First-principles data

a 4-atom Ni cluster on monolayer 1T-PtSe2, unreacted with the surface
functional: rev-vdW-DF2
remark: the same calculation in r2SCAN+rVV10 missed its lab check; rests on an intact structure that is metastable against reacting with the surface
heaped or upright minus flat-lying energy difference: -0.03 eV

a 5-atom Sb cluster on Ag(111), unreacted with the surface
functional: RPBE
remark: the same calculation in r2SCAN+rVV10 missed its lab check
heaped or upright minus flat-lying energy difference: 0.67 eV

5-atom palladium nucleus on the clean distorted cubic TaN(100) surface, no reaction with the surface
functional: r2SCAN+rVV10
remark: this method missed its lab check; rests on an intact structure that is metastable against reacting with the surface; the slab's magnetism may be an artefact; a soft, vacancy-free slab, unlike the real crystal
heaped or upright minus flat-lying energy difference: 0.64 eV

a 2-atom Sn cluster on α-cristobalite SiO2(101) with 2.4 OSiMe3 and 2.4 OH per nm², unreacted with the surface
functional: PBEsol
remark: the same calculation in r2SCAN+rVV10 missed its lab check; may include a change of the surface itself; an atom lies within the surface
heaped or upright minus flat-lying energy difference: -0.13 eV